Formula	Symmetry	System	Functional	Remark	Result
bare α-Al2O3(0001)	-	surface Al atom (bonded to 6 O; 0.7 Å below the adsorbate-free surface's top heavy atom) beside reacted Cl2 (split into Cl (on O) and Cl (on Al)), coverage 0.73 per nm²	r2SCAN on r2SCAN+rVV10 geometries	other products may be lower	ground-state Bader charge of Al 2.49 e; net Bader charge of the core-ionized aluminum atom, core-hole charge included 2.93 e
IrO2	P42/mnm	Al migration by the vacancy mechanism, on Ir's site, paired with a vacancy of Ir	r²SCAN	-	Bader charge on Al in the most stable configuration 2.60 e; magnetic moment of the aluminum atom in the minimum-energy configuration 0.0 Bohr magnetons; defect relaxation volume in the ground state -8.5 Å³; d_min(Al-O) in the lowest-energy configuration 1.92 Å
AlN	-	B-vacancy pair (B_Al–Va_N), in the q = -1 charge state	r²SCAN	-	Bader atomic charge at a single Al site (distance to defect centre: 1.8 Å) 2.18 e; mean Bader charge on 2 N atoms at 2.2 Å from the defect centre -2.37 e; Al QTAIM charge (single atom, 2.5 Å from the defect centre, lower-valued of 2 site types there) 1.70 e; Bader charge of one Al atom 2.5 Å from the defect center (higher value of the 2 types at that distance) 1.76 e; Bader atomic charge at a single Al site (distance to defect centre: 2.7 Å) 2.39 e; Bader atomic charge at a single Al site (distance to defect centre: 2.9 Å) 2.40 e
bare RuAl(110)	-	surface Al atom (bonded to 6 Ru and 2 Al, and to Cl and Mo of the adsorbate; level with the adsorbate-free surface's top heavy atom) beside reacted MoCl5 (split into Cl4Mo (on Al and Ru) and Cl (on Al and Ru)), coverage 1.00 per nm²	r2SCAN on r2SCAN+rVV10 geometries	other products may be lower	ground-state Bader charge of Al 1.90 e; net Bader charge of the core-ionized aluminum atom, core-hole charge included 0.53 e